With DFT-r2SCAN, we obtain for rocksalt indium monotelluride (+0.5% biaxial strain in the (001) plane) (remark: without LO-TO splitting) a top optical phonon of 89 cm-1. Calculations on trigonal magnesium germanium nitride (P3m1) (+3% uniaxial strain along [0001]) with DFT-PBEsol (remark: without LO-TO splitting) yield a top optical phonon of 803 cm-1.